At the r2SCAN+rVV10 level, Ba₂Pt₃ (No. 64) shows a mass per unit volume of 11.54 g/cc, a decomposition energy ΔEd (compound minus competing phases) of -19 meV atom⁻¹, a cohesive energy per atom of 5.44 eV/atom and an electronic density of states at the Fermi level N(EF) of 0.26 per eV per atom.
According to r2SCAN+rVV10, SrDy3Si4 (Pmn21) has a G of 61 GPa and a tensile modulus of 146 GPa.
According to r2SCAN, V₇O₈ (No. 121) has a ΔEf of -2.37 eV/atom.
At the r2SCAN+rVV10 level, the (001) surface of InSe2 (C2/m) shows a VBM depth below vacuum of 5.90 eV.
At the r2SCAN+rVV10 level, CsIn₂Te₄ (No. 12) shows a mass per unit volume of 5.32 g/cc and a cohesive energy per atom of 2.92 eV/atom.
According to r2SCAN, TmZrGe₄ (1 0 2) (No. 38) has a γ_surf of 1.14 J m-2.
At the r2SCAN+rVV10 level, Rh₂Ge₃Te₃ (No. 9) shows a mass per unit volume of 7.59 g/cc, a cohesive energy per atom of 4.24 eV/atom and an electronic density of states at the Fermi level N(EF) of 0.088 per eV per atom.
According to r2SCAN, La₂Ta₂O₇Br₂ (No. 12) has a volume of 17.0 Å³ per atom.